Computed values

PBEsol run on BaAl2SnO6 [P4/mmm] finished: volume = 10.7 Å³ per atom
LDA run on Ga4P3As [Cm] finished: volume = 20.3 Å³ per atom